r2SCAN predicts that Cd on the Ag site (Cd_Ag) in AgC2N2H4S [P-1] (sublattice concentration 1/6) has a M_tot per cell of 1 μ_B and a maximum site-projected spin moment of 0.147 μ_B.